Calculated properties

Li5SiN3 (C222_1), N-site C (C_N) | the study of a defect (r2SCAN, against HSE06's band edges) | defect's formation energy in mid-gap, under the growth that favours it: 1.34 eV
Ag2LiPO4 (I-4), O-site N (N_O) | the study of a defect (r2SCAN, against HSE06's band edges) | defect's formation energy in mid-gap, under the growth that favours it: 4.17 eV
copper iodide (CuI) (F-43m), I-site Te (Te_I) | the study of a defect (r2SCAN+rVV10, against HSE06's band edges) | defect's formation energy in mid-gap, under the growth that favours it: -0.12 eV
pre-perovskite TiPbO3 (I4/m), Pb-site Tl (Tl_Pb) | the study of a defect (r2SCAN, against HSE06's band edges) | defect's formation energy in mid-gap, under the growth that favours it: 0.29 eV | peak of the defect's emission: 0.99 eV | defect's classical barrier to capture: 0.20 eV
sodium strontium antimonide (Na5Sr2Sb3) (I4/mmm), H in an interstitial position (H_i) | the study of a defect (r2SCAN, against HSE06's band edges) | defect's formation energy in mid-gap, under the growth that favours it: 0.91 eV
rubidium lanthanum selenide (RbLaSe2) (R-3m), Se-site As (As_Se) | the study of a defect (r2SCAN+rVV10, against HSE06's band edges, with one trapped carrier's self-interaction removed) | defect's formation energy in mid-gap, under the growth that favours it: 0.99 eV | peak energy of the emission: 1.08 eV | defect's classical barrier to capture: 0.64 eV
CuSe2Cl (P2_1/c), H in an interstitial position (H_i) | the study of a defect (r2SCAN+rVV10, against HSE06's band edges) | defect's formation energy in mid-gap, under the growth that favours it: 1.17 eV
cesium aluminum sulfide (CsAlS2) (C2/c), H in an interstitial position (H_i) | the study of a defect (r2SCAN+rVV10, against HSE06's band edges) | defect's formation energy in mid-gap, under the growth that favours it: 2.26 eV